{"compound": "(10-11)-oriented rhombohedral Al4Pt2Rh surface", "space_group": "R-3m", "system": "film thickness 10.8 Å", "method": "DFT-r2SCAN", "mean distance to the nearest neighbour [Å]": 2.482, "distance between the film's outermost nuclei [Å]": 9.591, "shortest distance between two atoms [Å]": 2.433}
{"compound": "Sr2VN3", "space_group": "C2/c", "system": "(001) surface, 18.3 Å film", "method": "DFT-HSE06", "mean distance to the nearest neighbour [Å]": 2.040, "distance between the film's outermost nuclei [Å]": 17.05, "shortest distance between two atoms [Å]": 1.695}
{"compound": "(11-20)-oriented rhombohedral GeSc2Te surface", "space_group": "R3m", "system": "film thickness 7.9 Å", "method": "DFT-PBEsol", "mean distance to the nearest neighbour [Å]": 2.672, "distance between the film's outermost nuclei [Å]": 6.300, "shortest distance between two atoms [Å]": 2.567}
{"compound": "(110)-oriented tetragonal CoFe3Pt4 surface", "space_group": "P4/mmm", "system": "film thickness 5.7 Å", "method": "DFT-r2SCAN", "mean distance to the nearest neighbour [Å]": 2.630, "distance between the film's outermost nuclei [Å]": 4.294, "shortest distance between two atoms [Å]": 2.564}
{"compound": "(0001)-oriented hexagonal Nb3Se4 surface", "space_group": "P63/m", "system": "film thickness 6.9 Å", "method": "DFT-r2SCAN", "mean distance to the nearest neighbour [Å]": 2.516, "distance between the film's outermost nuclei [Å]": 5.799, "shortest distance between two atoms [Å]": 2.427}
{"compound": "(110)-oriented monoclinic Mg2O7V2 surface", "space_group": "C2/m", "system": "film thickness 5.0 Å", "method": "DFT-HSE06", "mean distance to the nearest neighbour [Å]": 1.749, "distance between the film's outermost nuclei [Å]": 4.197, "shortest distance between two atoms [Å]": 1.674}
{"compound": "(110)-oriented tetragonal Cu2Pt3 surface", "space_group": "P4/m", "system": "film thickness 8.6 Å", "method": "DFT-r2SCAN", "mean distance to the nearest neighbour [Å]": 2.588, "distance between the film's outermost nuclei [Å]": 7.553, "shortest distance between two atoms [Å]": 2.519}
{"compound": "(100)-oriented orthorhombic Ag3CuIn surface", "space_group": "Pnma", "system": "film thickness 7.0 Å", "method": "DFT-r2SCAN", "mean distance to the nearest neighbour [Å]": 2.678, "distance between the film's outermost nuclei [Å]": 6.200, "shortest distance between two atoms [Å]": 2.422}